Cd5ZnSSe5 (space group Pm), +3.6% uniaxial strain along [010], other dimensions held | RPBE | theoretical band-gap energy 0.6 eV
cubic perovskite RbZnF₃ (space group Pm3̄m, no. 221), +1.5% shear, axes [110] and [001] | rSCAN | theoretical band-gap energy 4.9 eV